Computed values

| compound | theory | remark | log10(kf/s⁻¹) at 200 °C | log10(kf/s⁻¹) at 300 °C | log10(kf/s⁻¹) at 400 °C | log10 of the site-normalized backward rate constant in s⁻¹ at unit coverages, 300 °C |
|---|---|---|---|---|---|---|
| the reaction Ti(CH3CH(CH3)O)* → Ti(CH3C(CH3)O)* + H* on Si-terminated C49-TiSi2(021) (axes a < c < b) | harmonic transition-state theory on r2SCAN+rVV10//rev-vdW-DF2 | the same calculation in rev-vdW-DF2 missed its lab check on barriers; the barrier may be too low, as DFT didn't follow the whole path | 4.1 | 5.6 | 6.7 | 7.3 |